Simulation summary

According to WC, MgPt (P213) has an electronic DOS in a window of about ±0.2 eV centered on the Fermi energy of 0.405 states/eV per atom. According to r2SCAN meta-GGA, hexagonal nickel antimonide has an electronic DOS in a window of about ±0.2 eV centered on the Fermi energy of 0.452 states/eV per atom and an average v_F of 6.589 10⁵ m/s. At the DFT (PBEsol) level, hexagonal Sn3Zn (P63/mmc) (remark: doubtful: the k-mesh, or the interpolation on it, may be too coarse) shows an electronic DOS in a window of about ±0.2 eV centered on the Fermi energy of 0.453 states/eV per atom. According to DFT-LDA, hexagonal close-packed rhenium has an electronic DOS in a window of about ±0.2 eV centered on the Fermi energy of 0.838 states/eV per atom and an average v_F of 5.714 10⁵ m/s.